Simulation summary

compound	space group	system	theory	result
SrAl2As2	R-3m	-	HSEsol	computed band gap 0.55 eV
Ca2Cu3AlGe4	P-4m2, no. 115	-	DFT (PBEsol)	formation energy -0.42 eV per atom
NiAs-type NbS	P63/mmc, no. 194	started as NiAs type	HSEsol	density of states within about 0.2 eV of the Fermi level 0.516 states/eV per atom; mean Fermi velocity 7.201 10⁵ m/s
TiNb3CN3	P3m1	-3.6% uniaxial strain along [11-20]	PET-MAD-S 1.6 (machine-learned potential)	energy relative to the unstrained cell 11.35 meV/atom; uniaxial stress, positive in tension -9.543 GPa